NO on the α-cristobalite SiO2(101) facet with 4.9 Si–CH3 moieties per nm² (molecular adsorption, coverage 0.61 nm⁻²) was studied in r2SCAN+rVV10 (remark: at best metastable, as a reacted form is lower in r2SCAN+rVV10), where its shortest non-bonded adsorbate N to surface O distance equals 2.89 angstrom and its largest N-O bond length change upon adsorption equals 0.001 angstrom.